According to r²SCAN, the (021) surface of Lu2Si4CN6 [P2_1/c] has a surface formation energy of 2.30 J/m^2.